Computed values

trigonal ordered InAs₀.₅Sb₀.₅ in P3m1 by PET-OMat-S+D3(BJ) (machine-learned potential) → Hill shear modulus 17.94 GPa, isotropic Young's modulus in the Voigt–Reuss–Hill (VRH) scheme 47.54 GPa, second-order elastic constant C11 73.53 GPa, second-order elastic constant C12 32.89 GPa, second-order elastic constant C13 27.61 GPa, second-order elastic constant C33 84.29 GPa